First-principles data

crystal; space group; system; expt.; method; remark; work function φ [eV]
UPdGa; P-62m; (10-10) surface, 17.6 Å film; -; DFT-LDA; -; 3.6
(0001)-oriented Al₂Nb₂Ti₃ surface; R3̄m; 13.3 Å film; -; DFT-LDA; -; 3.5
(1 1 0)-oriented InNbTi₂ surface; Fm3̄m; 9.2 Å film; -; GGA-PBEsol; -; 4.5
ReS₃SeW; Cm; 2D sheet, 2 layers; -; HSE06+D3(BJ); doubtful; 4.1
(112̄0)-oriented La₂P₂PtRh surface; P6̄m2; 8.3 Å film; -; HSE06 hybrid DFT; doubtful; 3.7
(101̄1)-oriented Fe₃Ga₂ surface; R3̄m; 16.7 Å film; -; GGA-PBEsol; -; 4.4
Hf3NbCN2; Imm2; (010) surface, 4.5 Å film; -; GAM; -; 2.9
(0 0 1)-oriented N₃NbZr₃ surface; Cmcm; 11.5 Å film; -; SG4; -; 2.9
LaRu2B2; -; (010) film, about 9 Å thick, with Y for the outermost La; -; HSE06 hybrid DFT; -; 4.1
(0 0 1)-oriented Ge₄Ir₂Ni surface; C2/m; 11.1 Å film; -; HSE06 hybrid DFT; -; 4.8
Hf4CN; I41md; (100) surface, 7.5 Å film; -; BEEF-vdW; -; 3.7
(0 0 1)-oriented Pd₂Ta surface; I4/mmm; 4.2 Å film; -; optPBE-vdW; -; 5.2
(1 0 1)-oriented Mg₂Sr₃ surface; P4/mmm; 12.3 Å film; -; AM05; -; 1.6
MnPd4; I4/m; (001) surface, 3.9 Å film; -; r2SCAN meta-GGA; not the ground state; 4.8
Ta2InSe2S2; Imm2; (100) surface, 8.5 Å film; -; r²SCAN+SOC; -; 4.1
Ba3Ca; P-6m2; (11-20) surface, 8.4 Å film; -; WC; doubtful: a label or description may not fit the structure that was computed; 2.3
(0 0 1)-oriented CoCr₃ surface; Cmcm; 8.0 Å film; -; r2SCAN meta-GGA; doubtful; 4.8
(0 0 1)-oriented MoTa₃ surface; Pmma; 9.2 Å film; -; GGA-PBEsol; -; 4.9
(0 1 0)-oriented Au₅Hf surface; Cmmm; 12.0 Å film; -; r2SCAN meta-GGA; -; 5.0
(1 1 0)-oriented Sc₃Y₂ surface; I4/mmm; 4.8 Å film; -; GGA-PBEsol; -; 2.9
LiZrPtGa; F-43m; (110) surface, 8.9 Å film; -; GGA-PBEsol; -; 3.2
(101̄1)-oriented PSr₂ surface; R3̄m; 11.2 Å film; -; MS-B86bl; -; 2.0
(0 0 1)-oriented ε1-Cu₃Ge surface; -; 9.0 Å film; Cu3Ge (ε1 (orthorhombic), Pmmn): work function 4.47 eV (film, epitaxial on c-plane sapphire, twinned, average over surface, KPFM); r2SCAN meta-GGA; -; 4.6
(1 0 0)-oriented Mg₂Rh₂Si surface; P4/mbm; 12.1 Å film; -; OFR2; -; 3.7